Computed values

We ran transition-state theory on optB88-vdW//r2SCAN+rVV10 on Mo(CO)6 adsorbed on F-terminated amorphous HfO2 (6.7 F nm⁻²) (cell footprint 1.19 nm², gas pressure set to 10 Pa) (remark: not checked against measurements; includes a rearrangement of the surface; one patch of a glass that a learned potential made; the slab has a lower form) and found that its log10(θ) at adsorption-desorption equilibrium for the intact molecule, 250 °C, reactions ignored is -5.6. We ran transition-state theory on r2SCAN+rVV10 on the reaction [C7H6O]* + Mo(CO)6 → [C7H6O]Mo(CO)5* + CO at a full inhibitor layer of benzaldehyde (bound by benzaldehyde → benzaldehyde*; 2.2 per nm²) on clean TiN(100) (cell footprint 1.78 nm², gas pressure set to 10 Pa) (remark: not checked against measurements; a higher saddle may lie on the way; its electronic state is in doubt; no saddle was found; other bonds change too; the products lie above the transition state; with estimated vibrations) and found that its log10(net TOF / s⁻¹) at 150 °C, without competing reactions is -4.7, its log10(net TOF / s⁻¹) at 250 °C, without competing reactions is -4.0 and its log10(net TOF / s⁻¹) at 350 °C, without competing reactions is -3.6. When the reaction Mo(CO)6 → Mo(CO)5* + CO on α-cristobalite SiO2(101) slab terminated with OCH3 at 4.9 groups/nm² (1.63 nm² periodic slab model) is calculated with rev-vdW-DF2//r2SCAN+rVV10 (remark: r2SCAN+rVV10 missed its lab check on barriers), the apparent barrier (transition state vs. separated reactants) is 1.05 eV. When the reaction [C8H20NSi]* + HfCp(NMe2)3 → NMe2* + [C8H20NSi]Hf(C5H5)(NMe2)2* (HfCp(NMe2)3 = (cyclopentadienyl)tris(dimethylamido)hafnium) at a full inhibitor layer of butyl(dimethylamino)dimethylsilane (bound by SiMe2(nBu)(NMe2) → SiC8H20N* + ½ H2; 1.9 per nm²) on bare (0001) face of ruthenium (1.57 nm² periodic slab model) is calculated with rev-vdW-DF2//r2SCAN+rVV10 (remark: not checked against measurements; from a constrained structure, not a true saddle), the apparent barrier (transition state vs. separated reactants) is 2.37 eV and the activation energy E_a referenced to the adsorbed state is 3.05 eV.